Simulation summary

PBE0-D3(BJ) run on gaseous Zr(iBu)(NMe2)3 finished: Zr-C bond distance, center to ligand = 2.270 angstrom, Zr-N bond distance, center to ligand = 2.037 angstrom, IAO charge on the central Zr = 1.35 e, QTAIM charge on the central Zr = 2.32 e
ωB97X-D3(BJ) run on gaseous ZrEt4, name: tetraethylzirconium finished: zirconium–carbon distance (centre to ligand) = 2.223 angstrom, minimum C-Zr-C angle = 107 degrees, maximum bond angle θ(C-Zr-C) = 112 degrees